Simulation summary

trigonal TiMo3S5Se3 (space group P3m1) by r2SCAN+rVV10 -> near-Fermi-level density of states (DOS, window half-width ≈ 0.4 eV) 0.452 states/eV per atom, arithmetic mean of the Voigt and Reuss shear moduli 34.79 GPa, modulus of elasticity (Hill average) 84.00 GPa, single-crystal elastic constant C11 164.0 GPa, single-crystal elastic constant C12 16.96 GPa, single-crystal elastic constant C13 19.06 GPa